First-principles data

- ScCu2C2 [P-3m1, No. 164]: r²SCAN heat of formation 0.27 eV atom⁻¹
- CsPb2GaO6 [C2/m, No. 12]: r2SCAN+rVV10 crystal density 6.19 g/cm³, formation energy ΔE_cp relative to the most competing phases 53 meV per atom, energy of cohesion 4.11 eV atom⁻¹
- BaPt2Pb [P6_3/mmc, No. 194]: r²SCAN bulk modulus 63 GPa
- K2PtS2 [Immm, No. 71]: DD-r2SCANH with spin-orbit coupling DD-r2SCANH minimum direct gap minus fundamental gap 0.60 eV
- ordered LiSn0.5Si0.5S2 [I-42m, No. 121]: r²SCAN atomic volume 19.9 Å³ per atom
- HfZr2Se4S2 [P-3m1, No. 164]: HSE calculated direct gap E_g^dir 1.72 eV
- Na6ZnO4 [P6_3mc, No. 186]: HSE calculated energy gap 3.18 eV
- Sr2Fe2N3 [C2/c, No. 15]: GGA-PBE maximum local moment m_max 1.47 μB, J_s 0.00 T, magnitude of the spin polarization at the Fermi level 0.0 %, magnetic energy difference ΔE = E_other − E_FM (lowest-energy other order) -172 meV per magnetic atom